According to HSE06, Cu3AgZn2Si2Te8 (space group C2, No. 5) has a calculated bandgap of 0.98 eV. At the HSE06 level, Fr5AuBr4 (space group I4/mmm, No. 139) shows a volume of 52.9 Å3/atom. According to PET-OMAD-S (machine-learned potential), Sc4RuCu2Ga(10-10) surface (space group R-3m, No. 166) (slab thickness = 3.9 Å) has a γ_surf of 1.53 J m-2. According to PBEsol+D3, ordered MgGeP0.5As1.5 (space group C2, No. 5) has a heat of formation of -0.26 eV/atom.